First-principles data

Calculations on a substitutional antimony impurity at the germanium site (Sb_{Ge}) in krieselite (Al2GeO4F2) with r²SCAN with HSE06 band edges yield a N_unpaired (q = +1) of 0.00, a N_unpaired (q = 0) of 1 and a N_unpaired (q = -1) of 0.00.